Computed values

According to rev-vdW-DF2, an ordered monolayer of the carboxylic acid C12H24O2 (R-COOH → RCOO* + ½ H2, R = undecyl) on clean Ni(111) (coverage 5.5 molecules nm⁻², 2 per surface cell) (remark: not checked against measurements; uncertain by about 0.2 μB) has an adsorbate-induced shift in the spin moment of the FM slab of 0.2 μB per molecule.
At the rev-vdW-DF2 level, an ordered monolayer of the phosphonic acid C11H26NO3P (R-PO(OH)2 → RPO3H* + ½ H2, R = 11-aminoundecyl) on bare Co(0001) (3.17 molecules per nm², 1 per cell) (remark: not checked against measurements; uncertain by about 0.2 μB) shows an adsorbate-induced shift in the spin moment of the FM slab of 0.1 μB per molecule.